Calculated properties

monoclinic zirconia (space group No. 14), Hf_Zr–Cl_O, charge 0, spin 1/2, on the O site with 3 Zr at a mean 2.09 Å, about C1 symmetry, nucleus: Hf with 6 O at 2.03 to 2.34 Å and 1 Cl at 2.42 Å, part of the defect, 4.63 Å from the atom with the most spin; DFT-HSE06; ∫(ρ↑ − ρ↓) dV over the atom's Voronoi cell: 0.001 electrons
m-hafnium oxide, Hᵢ–Ca_Hf, charge 0, spin 1/2, about C1 symmetry, nucleus: Hf with 7 O at 2.05 to 2.28 Å, 2.12 Å from the atom with the most spin; r2SCAN on HSE06 geometries (remark: this charge is never the stable one); ∫(ρ↑ − ρ↓) dV over the atom's Voronoi cell: -0.008 electrons
4H-silicon carbide, substitutional vanadium impurity at the silicon site next to a substitutional magnesium impurity at the silicon site, 4H polytype, charge 0, spin 1/2, on the hexagonal site of Si and the quasi-cubic site of Si, about C1 symmetry, nucleus: Si with 4 C at 1.85 to 1.89 Å, 1.85 Å from the atom with the most spin, the lower in isotropic coupling's size of 2 such; DFT-HSE06; ∫(ρ↑ − ρ↓) dV over the atom's Voronoi cell: 0.001 electrons; s-orbital spin population in the atom's PAW sphere: -0.003 electrons; atomic p spin population ρp (PAW sphere): -0.006 electrons; d-projected spin magnetization within the atom's PAW sphere: 0.008 electrons
beta-silicon nitride, substitutional vanadium impurity at the silicon site, charge -1, spin 1, about Cs symmetry, nucleus: Si with 4 N at 1.68 to 1.75 Å, 2.95 Å from the atom with the most spin; DD-PBE0 on HSE06 geometries; ∫(ρ↑ − ρ↓) dV over the atom's Voronoi cell: 0.004 electrons
diamond cubic silicon, Se_Si–S_Si, charge +1, spin 1/2, about C3v symmetry, nucleus: Si with 3 Si at 2.33 to 2.35 Å and 1 Se at 2.41 Å, 4.77 Å from the atom with the most spin, mean of 3 alike; r2SCAN on HSE06 geometries (remark: probably depends on the cell's size; sensitive to the k-mesh); ∫(ρ↑ − ρ↓) dV over the atom's Voronoi cell: 0.048 electrons
zinc blende gallium phosphide, Cu_Ga center, charge 0, spin 1, about C3v symmetry, nucleus: Ga with 4 P at 2.34 to 2.37 Å, 3.9 Å from the atom with the most spin, mean of 3 alike; r2SCAN on HSE06 geometries (remark: sensitive to the k-mesh); ∫(ρ↑ − ρ↓) dV over the atom's Voronoi cell: -0.001 electrons
wurtzite GaN (space group P63mc), In on Ga's site next to Mn on Ga's site, charge +1, spin 3/2, about C1 symmetry, nucleus: Mn with 4 N at 1.86 to 1.93 Å, part of the defect and with the most spin; DFT-HSE06; ∫(ρ↑ − ρ↓) dV over the atom's Voronoi cell: 3.093 electrons; s-orbital spin population in the atom's PAW sphere: 0.022 electrons; atomic p spin population ρp (PAW sphere): 0.028 electrons; d-projected spin magnetization within the atom's PAW sphere: 2.992 electrons
zinc blende gallium arsenide, Ga_As–As_Ga, charge +1, spin 1/2, about Cs symmetry, nucleus: Ga with 1 Ga at 2.39 Å and 3 As at 2.45 to 2.47 Å, 2.39 Å from the atom with the most spin; r2SCAN on HSE06 geometries (remark: probably depends on the cell's size; sensitive to the k-mesh); ∫(ρ↑ − ρ↓) dV over the atom's Voronoi cell: 0.000 electrons